Simulation summary

| formula | symmetry | system | method | remark | result |
|---|---|---|---|---|---|
| Y₈ZnTe₄Se₃ | R3̄m | neutral Te vacancy defect (VTe) (site 1 of 2), 32 atoms per supercell, pure elements as reference | GAM | doubtful: it includes the strain energy of another functional's geometry | E_f 2.7 eV |
| Y₂ScZn | P4mm | neutral C in an interstitial position (Cᵢ), 32 atoms per supercell, pure elements as reference | PET-MAD-S 1.6 (machine-learned potential) | - | E_f -1.2 eV |
| VSbO5 | C2/c | Sn substituting for Sb, 1 in 4 | DFT-PBEsol | - | ΔE_sub 1.2 eV |
| Pt9In2Bi | P4/mmm | neutral Pt-on-In antisite, 24-atom cell, from the pure elements | DFT-HSE06 | doubtful: it includes the strain energy of another functional's geometry | E_f 2.8 eV |
| Mn2GeSe4 | I-42m | (101) surface, 10.1 Å film | DFT (LDA) | not the ground state | E_vac − E_VBM 5.4 eV |
| Mg2SeTe | I-42d | (110) surface, 4.4 Å film | optB86b-vdW | - | CBM depth below vacuum 3.3 eV |
| Mg6In2N | Fm-3m | (111) surface, 10.2 Å film | HSEsol | - | DOS within ~0.2 eV of E_F 0.378 states/eV per atom |
| La2SbTe3 | P4/nmm | - | DFT-PBEsol | - | elastic constant C33 96.44 GPa; elastic constant C44 28.11 GPa; VRH Poisson's ratio 0.271; longitudinal wave velocity of the polycrystalline aggregate 3.827 km/s; aggregate shear-wave velocity V_S 2.145 km/s; θ_D from elastic constants 227.9 K |
| TiTaNbIr(110) slab | F4̄3m | film thickness 11.2 Å | DFT-r2SCAN | - | surface energy per unit area 2.5 J m-2 |
| Ag₂CdSiTe₄ | I4̄2m | - | DFT-PBEsol | - | bulk modulus 47 GPa |
| Ba3SiO5 | I4/mcm | - | PBE0 | - | calculated largest E_g near the Fermi energy 5.760 eV; calculated ε(lowest unoccupied) − ε(highest occupied) 5.760 eV |
| InGa₂Te₄ | I4̄ | neutral Te vacancy defect (VTe), 35-atom supercell | MS0 | - | DOS within ~0.4 eV of E_F 0.220 states/eV per atom |
| Sc₂Ru₄GaAl | P4/mmm | - | DFT-PBEsol | - | DOS within ~0.4 eV of E_F 0.990 states/eV per atom |
| Sr₂PbGe₂(100) slab | Cmmm | film thickness 4.0 Å | DFT-PBEsol | - | WF 3.4 eV |
| Lu₅ScHf₂N₈ | Immm | - | DFT-PBEsol | - | calculated electronic band gap 0.0 eV |
| NiAg₂Cu₄(112̄0) slab | R3m | film thickness 5.3 Å | HSEsol | - | net magnetization 0.1 μB per atom |